formula, space group, system, method, remark, result, experiment
InBGaAl2P5, R3m, -, DFT (PBEsol), -, theoretical density 3.437 g cm⁻³; mean nearest-neighbour distance 2.267 Å; unit-cell parameter a 3.787 Å; cell length c 47.18 Å; mean interatomic distance between indium and its 4 nearest neighbouring atoms 2.465 Å; mean interatomic distance between boron and its 4 nearest neighbouring atoms 2.190 Å, -
ordered Mg0.5Zn0.5Te (100) surface, Pmn21, 4.5 Å film, PW91, -, theoretical E_gap 3.07 eV, -
SrCaSn, Pnma, -, HSE06@PBE, -, theoretical E_gap 0.57 eV, -
Co4HfZrGe4, Cmmm, -, r2SCAN meta-GGA, doubtful: it includes the strain energy of another functional's geometry, formation energy from the elements -0.40 eV atom⁻¹, -
SrGa2Al2, Imm2, -, DFT (PBE), doubtful: it includes the strain energy of another functional's geometry, formation energy from the elements -0.37 eV atom⁻¹, -
GaSc3O6, R-3, "Pb at the Sc position (site 1 of 2), 1 in 12", AM05, doubtful: it includes the strain energy of another functional's geometry, substitution energy E_sub 7.50 eV, -
hafnium trisulfide, P21/m, "2D sheet, 1 layer", HSE06@PBE, -, ionization energy 6.47 eV, -
LuThAl6, P-6m2, "neutral N interstitial, 24-atom cell", r2SCAN+SOC, -, average DOS within approximately ±0.4 eV of the Fermi level 0.363 states/eV per atom, -
γ-copper(I) bromide (110) surface, -, 15.8 Å film, PW91, -, theoretical minimum direct band gap 0.942 eV, bulk CuBr (F-43m): band gap = 3.08 eV
Mo2GaC MAX phase, P63/mmc, "neutral Mo on the Ga site, 32-atom cell", DFT (PBE), -, average DOS within approximately ±0.4 eV of the Fermi level 0.642 states/eV per atom, -
ordered In0.5Al0.5P, P-4m2, "Ge at the P position, 12.5% Ge", DFT (PBE), -, theoretical largest energy gap near the Fermi level 0.567 eV; theoretical HOMO-LUMO energy gap ΔE_HL 0.000 eV, "In0.5Al0.5P (alloy, F-43m): smallest direct gap = 2.61 eV (film, 6e+17 carriers per cm³, p-type cladding layer in laser structure, photoreflectance)"
Ti2VCN2, P3m1, "neutral Ti vacancy (next to 6 N), 24-atom cell", r2SCAN meta-GGA, -, average DOS within approximately ±0.4 eV of the Fermi level 0.337 states/eV per atom, -